First-principles data

According to DFT-LDA, cubic perovskite potassium trifluoronickelate (space group Pm-3m) has a highest spin magnetic moment among all atomic sites of 1.433 μ_B. Measurements on it find an ordered moment of 1.9 μB (perovskite, for Ni, neutron diffraction).
At the GGA-PBE level, double perovskite dicesium sodium yttrium hexachloride shows a Poisson's ratio (Voigt–Reuss–Hill average) of 0.268, a polycrystalline longitudinal sound velocity of 3.194 km s⁻¹, a polycrystalline transverse sound velocity of 1.798 km s⁻¹ and a Debye characteristic temperature from elastic data of 187.0 K.
According to GGA-PBEsol, chalcopyrite CuAlSe2 (space group I-42d) (-1.5% biaxial strain in the (001) plane) (remark: without LO-TO splitting) has a highest-frequency Γ mode without LO–TO splitting of 370 cm⁻¹.
According to GGA-PBEsol, BaLiTeF (space group P4/nmm) (-2.4% biaxial strain in the (110) plane) has a strain along the (110) plane normal of 2.062 %.